First-principles data

Crystal  Symmetry  System  Method  Remark  Computed bandgap energy [eV]  experiment
cubic Br3 P1 Sr3  No. 221  lattice fixed to that of Ca₃PBr₃  DSH  -  2.45  -
3R-WS2  R3m  +4.5% shear strain between [1-100] and [11-20]  DD-PBE0  -  1.42  unstrained WS2 (3R, R3m): optical gap 2.07 eV
Ru2SiGe3  P3m1  -  r2SCAN meta-GGA  -  0.00  -
monoclinic As1 Nb4 P3  No. 5  +1.5% equibiaxial strain in (001)  HSE06 hybrid DFT  -  0.00  -
trigonal Hf1 Mo4 Ta1  No. 164  -  optB88-vdW  -  0.00  -
tetragonal Cd1 Mg2 O4 Zn1  No. 115  +0.5% uniaxial deformation along [001]  DFT (PBEsol)  -  1.30  -
monoclinic Cd1 Cu2 Ge1 Se1 Te3  No. 8  -  optB86b-vdW  -  0.00  -
orthorhombic Ag1 Cu1 O1  No. 63  -  PBEsol+D3  -  0.65  -
tetragonal cuprous oxide  No. 96  -  r2SCAN+rVV10  doubtful: the gap is so narrow that the bands may be crossed or inverted  0.03  Cu2O (phase not stated): band gap 2.0 eV (direct, approximate value)
hexagonal Au1 Sb1 Sr1  No. 187  -  HISS  -  0.00  -
orthorhombic Ir1 Ru1 Y1  No. 74  -3% equibiaxial strain in (001)  r2SCAN+SOC  -  0.00  -
tetragonal Ba1 Bi1 I1 O2  No. 107  -  B3PW91  -  3.27  -
Zr3V3SiAs2  P-62m  on the lattice of Zr3Ti3SiAs2  DFT (PBEsol)  -  0.00  -
rhombohedral Bi1 Cs1 S1 Te1  No. 160  -  PBEsol+D3(BJ)  -  1.23  -
InSb2S  P-1  on the lattice of InSb2Se  rVV10  -  0.43  -
orthorhombic C4 V1 Zr3  No. 65  -  r2SCAN+SOC  -  0.00  -
trigonal Cu1 La1 Pt2 Si2  No. 164  lattice fixed to that of LaPt₂PdSi₂  HISS  -  0.00  -
orthorhombic Cd2 Hg1 S1 Te2  No. 44  -  GW (G₀W₀@HSE06)  -  1.08  -
KNaSrSn  F-43m  -  HSE06 hybrid DFT  -  1.26  -
orthorhombic gallium arsenate  No. 65  lattice fixed to that of AlAsO₄  HSE06 hybrid DFT  -  3.56  -
rhombohedral Al3 B1 Ga1 P5  No. 160  lattice fixed to that of GaAl₃BAs₅  HSE06 hybrid DFT  -  1.35  -
monoclinic Ge2 Si2 Sn1  No. 8  under 0.5 GPa  DFT-LDA  -  0.18  -
B-tantalum pentoxide  No. 15  -  HISS  -  5.51  Ta2O5 (phase not stated): band gap 3.9 eV
bct silicon  No. 139  -0.75% uniaxial deformation along [001]  WC  -  0.15  unstrained Si (diamond, Fd-3m): band gap 1.11 eV (298 K)
hexagonal As1 Bi1 Ca2 Cu2  No. 187  -  HISS  doubtful  0.42  -
tetragonal Ca1 N2 Ti1  No. 129  lattice fixed to that of CaHfN₂  r2SCAN meta-GGA  -  1.27  -
tetragonal magnesium boron nitride  No. 123  under 5 GPa  r2SCAN meta-GGA  -  0.61  -
IrGaO4  Cmmm  -  HSE06 hybrid DFT  -  0.00  -
tetragonal N1 Ti1 V1  No. 123  -  HSE06 hybrid DFT  -  0.00  -
monoclinic Ba1 Pb4 S6 Sn1  No. 12  -  HSE06 hybrid DFT  -  1.33  -
cubic Mg3 O4 Zn1  No. 221  under 10 GPa  DFT-LDA  -  2.84  -
tetragonal Al2 In1 P3  No. 119  under 8 GPa  r2SCAN+rVV10  -  1.68  -